Calculated properties

Formula; Symmetry; Case; Theory; Remark; Calculated largest energy gap near the Fermi level [eV]; Calculated occupied-unoccupied gap [eV]
Hg12Zn6TeS11Se6; Cm; -; PBEsol0; -; 1.182; 1.182
Li2CaGe; Fm-3m; Zn substituting for Li, 1 in 32; hybrid DFT (HSE06); doubtful; 0.229; 0.000